Calculated properties

When Sc2S2Se (No. 160) is calculated with r²SCAN+D3(BJ), the hole effective mass (harmonic mean over directions) is 0.869 mₑ, the G_H is 24.73 GPa, the Young's modulus (Voigt–Reuss–Hill average) is 61.72 GPa, the elastic tensor component C11 is 121.4 GPa and the elastic tensor component C12 is 30.70 GPa. When Mn4Fe3Ni (I4/mmm) is calculated with r²SCAN, the N(E) within ~0.2 eV of E_F is 0.583 states/eV per atom, the spin polarization near the Fermi level is 92.39 %, the highest spin magnetic moment among all atomic sites is 3.392 μ_B and the orbital contribution to the magnetic moment of the most magnetic element is 0.013 μ_B. When Co3Pb2Al (No. 139) is calculated with GGA-PBEsol, the formation energy is 0.28 eV atom⁻¹. We ran vdW-DF-cx on C18H16N2O4 (No. 2) ((100) in-plane biaxial strain of -2%) and found that its calculated direct band gap is 2.632 eV.